Calculated properties

Q: What does LDA give for a (10$\bar{1}$0)-oriented surface of LiSnS$_2$ (space group R$\bar{3}$m, #166) (5.4 Å slab) (remark: doubtful)?
A: The vacuum work function is 5.09 eV.

Q: What does r2SCAN+rVV10 give for Pt2Ni6Ge3Si5 (space group Pm)?
A: The electronic density of states near the Fermi level (within about 0.4 eV) is 0.299 states/eV per atom.

Task: estimate the PET-OMat-S (machine-learned potential) result for the neutral hydrogen interstitial in Hf$_4$Nb$_2$Al$_3$C$_3$ (space group C2/c, #15) (24-atom supercell, referenced to the pure elements).
Answer: E$_f$ -0.40 eV

Task: estimate the MACE-MPA-0 (machine-learned potential) result for VFe2Pd6 (space group Fmmm).
Answer: volume 14.5 Å³ per atom